[HSEsol] Al2TeSe, free-standing 2D crystal: computed bandgap energy = 2.18 eV